Computed values

rhombohedral Na2NiO2 (R-3m, no. 166) was studied in rev-vdW-DF2, where its magnetic moment equals 0.3 μB/atom.
rhombohedral CsBaN3O6 (R3, no. 146) (on the lattice of CsCaN3O6) was studied in DFT-HSE06, where its calculated band gap equals 4.1 eV.
Within DFT-r2SCAN, rhombohedral Cu2MoBr6 (R-3, no. 148) (-1.2% biaxial strain in the (0001) plane) is found to have a magnetic moment of 0.2 μB/atom.
trigonal BaYCu2Ge2 (P-3m1, no. 164) was studied in DFT-r2SCAN, where its volume equals 22 A^3/atom.
Within DFT-r2SCAN, rhombohedral potassium hexafluororuthenate(V) (R-3, no. 148) is found to have an average nearest-neighbor distance of 1.963 Å.
cubic HfFe5 (F-43m, no. 216) (at 5 GPa) was studied in HISS, where its calculated band gap equals 0.0 eV.
tetragonal Li2BaSnO4 (I-42m, no. 121) was studied in rigid-ion Morse (force field), where its wavenumber of the lowest-lying optical phonon at the Brillouin zone centre (negative if imaginary) equals 127.8 cm^-1.
monoclinic Sr5SeS3Te (Cm, no. 8) was studied in PET-MAD-S 1.6 (machine-learned potential), where its polycrystalline shear wave velocity equals 2.717 km/s and its Debye temperature from elastic wave velocities equals 288.0 K.
tetragonal TaAu (P4/nmm, no. 129) (2 + 2 superlattice) was studied in DFT-HSE06 (remark: doubtful: it includes the strain energy of another functional's geometry), where its E_form equals -0.1 eV per atom.
Within PET-OMAD-S (machine-learned potential), Nb2Co (I4/mcm) (+3% biaxial strain in the (110) plane, other dimensions held) is found to have a wavenumber of the lowest-lying optical phonon at the Brillouin zone centre (negative if imaginary) of 94.58 cm^-1.
Within r2SCAN+rVV10, orthorhombic Zr2CoIr3In2 (C222, no. 21) (+1% biaxial strain in the (010) plane) is found to have a density of states within about 0.2 eV of the Fermi energy of 0.306 states/eV per atom, an E_strain of 2.762 meV/atom and a mean in-plane stress σ_∥ (positive = tensile) of 2.417 GPa.
monoclinic CaGa2Se2Te2 (C2, no. 5) was studied in PET-OMAD-S (machine-learned potential), where its volume equals 29 A^3/atom.